Simulation summary

monoclinic NaEu₂Te₃ (C2/c)
functional: r2SCAN+rVV10
V/N: 33.2 Å^3/atom